Simulation summary

ωB97X-D3(BJ) predicts that gaseous PtCl2(CO)2⁻ (doublet, anion of: dicarbonyldichloroplatinum) has a shortest Pt-Cl distance (center to ligand) of 2.350 Å, a longest Pt-Cl distance (center to ligand) of 2.435 Å, a shortest Pt-C distance (center to ligand) of 1.853 Å, a longest Pt-C distance (center to ligand) of 2.008 Å, a C-Pt-C angle of 94 degrees and a smallest C-Pt-Cl angle of 87 degrees.